Hf₄Rh₅Ir (C2/m, #12); r²SCAN; absorption of a small sphere in water (400 to 700 nm): 12 μm²/μm³; absorption of a small sphere in water (700 to 1350 nm): 4.5 μm²/μm³
SrTiPt (P4/nmm, #129); r²SCAN; absorption of a small sphere in water (400 to 700 nm): 21 μm²/μm³; absorption of a small sphere in water (700 to 1350 nm): 6.8 μm²/μm³